Computed values

Task: estimate the an optimally tuned hybrid (PBE-based, with a spin-orbit correction) result for BeP2Zn2 (P42/nmc).
Answer: offset of the lowest direct gap above the band gap, calculated with the optimally tuned hybrid 0.00 eV